Simulation summary

cubic AlCo2Mn [Fm-3m, #225] (ε_biax = +1.6% in the (001) plane, all other strains zero) was studied in GGA-PBEsol, where its density of states within about 0.2 eV of the Fermi level equals 0.571 states/eV per atom, its mean Fermi velocity equals 1.591 10⁵ m/s, its spin polarisation near the Fermi level equals 76.99 %, its largest spin moment on one atom equals 2.642 μB, its energy relative to the unstrained cell equals 8.059 meV/atom and its mean in-plane stress, positive in tension equals 6.917 GPa.
In the lab, SnPd2Mn (Fm-3m) shows an ordered moment of 4.2 μB (for Mn). cubic SnPd2Mn [Fm-3m, #225] was studied in LDA, where its density of states within about 0.2 eV of the Fermi level equals 0.518 states/eV per atom, its mean Fermi velocity equals 5.771 10⁵ m/s, its spin polarisation near the Fermi level equals -22.69 % and its largest spin moment on one atom equals 3.781 μB.
Within r²SCAN, orthorhombic GaAlNi [Amm2, #38] is found to have a density of states within about 0.2 eV of the Fermi level of 0.361 states/eV per atom.
tetragonal PdRhAs [P4/nmm, #129] was studied in r²SCAN, where its density of states within about 0.2 eV of the Fermi level equals 0.140 states/eV per atom, its Drude plasma energy (mean over directions) equals 3.067 eV, its Drude plasma energy (in the basal plane) equals 3.245 eV, its Drude plasma energy (along c) equals 2.675 eV, its resistivity times mean free path, ρλ (mean over directions) equals 34.24 10⁻¹⁶ Ω m² and its resistivity times mean free path, ρλ (in the basal plane) equals 30.44 10⁻¹⁶ Ω m².
Within LDA+SOC, L12 CuPd3 is found to have a density of states within about 0.2 eV of the Fermi level of 1.036 states/eV per atom.
tetragonal Pd2Ge [I4/mmm, #139] was studied in GGA-PBEsol, where its density of states within about 0.2 eV of the Fermi level equals 0.305 states/eV per atom, its mean Fermi velocity equals 8.932 10⁵ m/s, its Drude plasma energy (mean over directions) equals 6.656 eV, its Drude plasma energy (in the basal plane) equals 5.576 eV, its Drude plasma energy (along c) equals 8.410 eV and its resistivity times mean free path, ρλ (mean over directions) equals 11.10 10⁻¹⁶ Ω m².
Within GGA-PBEsol, orthorhombic Nb3ZrC4 [Cmmm, #65] is found to have a density of states within about 0.2 eV of the Fermi level of 0.351 states/eV per atom.
rhombohedral Rh5Mg [R32, #155] (at 6 gigapascals) was studied in r²SCAN, where its density of states within about 0.2 eV of the Fermi level equals 1.329 states/eV per atom.
tetragonal LaMg3 [I4/mmm, #139] was studied in r²SCAN, where its density of states within about 0.2 eV of the Fermi level equals 0.667 states/eV per atom.
hexagonal PdNbGe [P-62m, #189] was studied in HSE03, where its density of states within about 0.2 eV of the Fermi level equals 0.656 states/eV per atom.
Within HSE, hexagonal BaSi2 (barium disilicide) [P6/mmm, #191] (-3% isotropic strain within the (11-20) plane) is found to have a density of states within about 0.2 eV of the Fermi level of 0.477 states/eV per atom, a mean Fermi velocity of 6.650 10⁵ m/s and a mean in-plane stress, positive in tension of -3.148 GPa.
tetragonal NiYP2 [I-4m2, #119] was studied in SOGGA11, where its density of states within about 0.2 eV of the Fermi level equals 0.344 states/eV per atom, its mean Fermi velocity equals 5.672 10⁵ m/s, its Drude plasma energy (mean over directions) equals 4.218 eV, its Drude plasma energy (in the basal plane) equals 4.168 eV, its Drude plasma energy (along c) equals 4.315 eV and its resistivity times mean free path, ρλ (mean over directions) equals 16.50 10⁻¹⁶ Ω m².